Simulation summary

Q: What does DFT (r2SCAN) give for nickel in an interstitial position (Niᵢ) in zinc-blende GeSi [F4̄3m, No. 216] (ordered approximant, zero net defect charge) (remark: rough, as an atom is too loosely held to be harmonic)?
A: The on-site IFC of Ni (softest axis) is 1.2 eV/Å², the Ni self-force constant in the principal direction of intermediate stiffness is 6.9 eV/Å² and the Ni self-force constant along the stiffest principal axis is 6.9 eV/Å².

Q: What does DFT (PBEsol) give for silicon-site nickel (Ni_Si) in 3C-silicon carbide [F4̄3m, No. 216] (charge state +2) (remark: from a small supercell, whose images affect the defect strongly)?
A: The Ni self-force constant (same in all directions) is 16.3 eV/Å².

Task: estimate the DFT (PBEsol) result for magnesium-site nickel (Ni_Mg) in magnesium oxide [Fm3̄m, No. 225] (charge q = 0, 2S = 2).
Answer: Ni self-force constant (same in all directions) 11.5 eV/Å²

Q: What does DFT (r2SCAN) give for interstitial Ni in BN [F-43m] (neutral) (remark: rough, as a distortion around the defect is nearly unstable)?
A: The on-site IFC of Ni (softest axis) is 16.0 eV/Å², the Ni self-force constant in the principal direction of intermediate stiffness is 30.4 eV/Å² and the Ni self-force constant along the stiffest principal axis is 57.9 eV/Å².

Task: estimate the DFT (r2SCAN) result for aluminum-site nickel (Ni_Al) in α-alumina [R3̄c, No. 167] (defect charge -1, spin magnetic moment 2 μ_B).
Answer: on-site IFC of Ni (softest axis) 15.9 eV/Å², Ni self-force constant in the principal direction of intermediate stiffness 19.3 eV/Å² and Ni self-force constant along the stiffest principal axis 19.3 eV/Å²

Q: What does DFT (PBEsol) give for nickel in an interstitial position (Niᵢ) in zinc-blende aluminum arsenide (charge-neutral) (remark: rough, as an atom is too loosely held to be harmonic)?
A: The on-site IFC of Ni (softest axis) is 1.2 eV/Å², the Ni self-force constant in the principal direction of intermediate stiffness is 5.4 eV/Å² and the Ni self-force constant along the stiffest principal axis is 5.4 eV/Å².

Task: estimate the hybrid DFT (HSE06) result for gallium-site nickel (Ni_Ga) in beta-gallium oxide (octahedral Ga site, charge -1, 2 unpaired electrons).
Answer: on-site IFC of Ni (softest axis) 11.0 eV/Å², Ni self-force constant in the principal direction of intermediate stiffness 15.2 eV/Å² and Ni self-force constant along the stiffest principal axis 15.5 eV/Å²

Task: estimate the hybrid DFT (HSE06) result for nickel in an interstitial position (Niᵢ) in zinc-blende boron phosphide (charge-neutral).
Answer: Ni self-force constant (same in all directions) 6.2 eV/Å²

Q: What does hybrid DFT (HSE06) give for interstitial Ni in diamond-cubic Ge [Fd-3m] (neutral) (remark: rough, as an atom is too loosely held to be harmonic)?
A: The on-site IFC of Ni (softest axis) is 1.0 eV/Å², the Ni self-force constant in the principal direction of intermediate stiffness is 4.9 eV/Å² and the Ni self-force constant along the stiffest principal axis is 4.9 eV/Å².

Task: estimate the DFT (r2SCAN) result for tin-site nickel (Ni_Sn) in rutile tin dioxide (charge-neutral).
Answer: on-site IFC of Ni (softest axis) 21.5 eV/Å², Ni self-force constant in the principal direction of intermediate stiffness 24.6 eV/Å² and Ni self-force constant along the stiffest principal axis 30.0 eV/Å²

Task: estimate the DFT (r2SCAN) result for interstitial Ni in wurtzite GaN [P63mc] (charge +2, 2 unpaired electrons).
Answer: on-site IFC of Ni (softest axis) 9.7 eV/Å², Ni self-force constant in the principal direction of intermediate stiffness 16.3 eV/Å² and Ni self-force constant along the stiffest principal axis 16.3 eV/Å²

Task: estimate the hybrid DFT (HSE06) result for interstitial Ni in zinc-blende InP [F-43m] (neutral) (remark: rough, as an atom is too loosely held to be harmonic).
Answer: on-site IFC of Ni (softest axis) 1.7 eV/Å², Ni self-force constant in the principal direction of intermediate stiffness 1.7 eV/Å² and Ni self-force constant along the stiffest principal axis 2.2 eV/Å²